Simulation summary

- rhombohedral LaYGeSe [R3m, rhombohedral]: r2SCAN+rVV10 reflectance at a wavelength of 450 nm 33 %, reflectance at a wavelength of 550 nm 31 %, reflectance at a wavelength of 633 nm 34 %, reflectance at a wavelength of 650 nm 35 %
- cubic AuGaGe [F-43m, cubic]: r2SCAN N(E_F) including spin-orbit coupling 0.29 per eV per atom
- tetragonal Ti2AuAl2 [P4/mbm, tetragonal]: r2SCAN interband contribution to ε_2 at 3 eV 13, interband contribution to ε_2 at 5 eV 11
- Ca3Zn4P2 [P-62m]: r2SCAN g(E_F) 0.15 per eV per atom
- LaMg6Ge2 [P4/mmm]: r2SCAN reflectance at a wavelength of 450 nm 68 %, reflectance at a wavelength of 550 nm 68 %, reflectance at a wavelength of 633 nm 67 %, reflectance at a wavelength of 650 nm 66 %
- monoclinic Y3Pd2Zn4 [C2/m, monoclinic]: r2SCAN elastic stiffness constant C44 21.7 GPa, elastic stiffness constant C55 24.7 GPa, elastic stiffness constant C66 26.7 GPa, elastic stiffness constant C15 -13.4 GPa, elastic stiffness constant C25 -11.5 GPa, elastic stiffness constant C35 -18.0 GPa
- tetragonal Y3Al2 [P4/mbm, tetragonal]: r2SCAN bulk resistivity times mean free path along the axis where the product is largest 33.2 ×10⁻¹⁶ Ω m²
- double perovskite Sr2CaUO6: r2SCAN cell volume per atom 15.2 Å3/atom
- orthorhombic Gd2Ni2In [Cmmm, orthorhombic]: r2SCAN cell volume per atom 20.7 Å3/atom
- monoclinic K3AgNi2F9 [C2/m, monoclinic]: r2SCAN+U shifted to the HSE06 gap static index of refraction (electronic only) 1.71, ion-clamped dielectric constant 2.92, 589 nm refractive index 2.01, long-wavelength Δn 0.215, birefringence Δn at 589 nm 0.529, direct absorption onset at α = 1 μm⁻¹ 2.02 eV
- Ti2NiIn [P4/mmm]: r2SCAN G 55.1 GPa, Young's modulus (Y) 144 GPa, ν 0.30, calculated density 6.88 g/cm3, modulus of hydrostatic compression 121 GPa, A^U 0.29
- orthorhombic Sr3Ag2In9 [Immm, orthorhombic]: r2SCAN interband contribution to ε_2 at 0.5 eV 58, interband contribution to ε_2 at 0.75 eV 44, interband contribution to ε_2 at 1 eV 38, interband contribution to ε_2 at 1.25 eV 45, interband contribution to ε_2 at 1.5 eV 39, interband contribution to ε_2 at 2 eV 25